scandium monosulfide in P63/mmc, In-for-Sc substitution (InSc), site fraction 1/16 by HSE06 -> mean density of states in a window of roughly ±0.4 eV centred on E_F 0.298 states/eV per atom
PtSnO4 in C2/m, 2D sheet, 1L by sX-LDA -> computed VBM–CBM gap 3.70 eV
MoWSiGe3 in Cm, (010) slab, t_film = 8.2 Å by MACE-MPA-0 (machine-learned potential) -> surface energy γ 2.01 J/m^2
SnInCu in R-3m, neutral Cu vacancy (VCu), supercell of 24 atoms by r²SCAN -> mean density of states in a window of roughly ±0.4 eV centred on E_F 0.377 states/eV per atom
NbTaCdO6 in Cm by MACE-MPA-0 (machine-learned potential) -> heat of formation -2.55 eV per atom
AgAuSc in I4mm by PBEsol -> mean density of states in a window of roughly ±0.2 eV centred on E_F 0.366 states/eV per atom, average v_F 5.462 10⁵ m/s, arithmetic mean of the Voigt and Reuss shear moduli 48.00 GPa, VRH Young's modulus 127.2 GPa, elastic stiffness constant C11 147.5 GPa, elastic stiffness constant C12 118.5 GPa
Sc3C2Sb in P63/mmc by PBEsol -> mean density of states in a window of roughly ±0.4 eV centred on E_F 0.532 states/eV per atom
WRh4Pt4 in I4/mmm, (001) surface, 5.8 Å film by LDA -> vacuum work function 5.35 eV
AlGa4In3As8 in Cm by PBEsol -> computed gap between the highest occupied and lowest unoccupied levels 0.037 eV
Cu3Sr2S5 in Immm by PBEsol -> V/N 19.7 A^3/atom
Ti3Rh6Sn2Ge in Immm by PBEsol -> longitudinal wave velocity of the polycrystalline aggregate 5.582 km/s, v_t (polycrystal) 2.774 km/s, Debye characteristic temperature from elastic data 377.4 K
MnCd4Se4Te in I-4 by PBEsol+DMFT -> maximum long-time d-shell magnetic moment in the paramagnetic phase 4.831 μ_B, highest instantaneous on-site magnetic moment of the d electrons 4.848 μ_B
Ti2N2O in Cmc21, (010) slab, t_film = 12.0 Å by N12-SX -> computed VBM–CBM gap 3.21 eV
TaNbSn4 in I4/mcm, Pb substituting for Sn, 1 in 16 by HSE06 -> energy of substitution 0.50 eV
NiBa3O4 in R-3c by PBEsol -> maximum spin magnetic moment on a single atom 1.231 μ_B
ScPtPdIn in F-43m by BLYP -> mean density of states in a window of roughly ±0.2 eV centred on E_F 0.482 states/eV per atom, average v_F 6.569 10⁵ m/s